First-principles data

| compound | symmetry | functional | volume per atom [Å³/atom] |
|---|---|---|---|
| tetragonal LaZrSb | #139 | r2SCAN | 28.3 |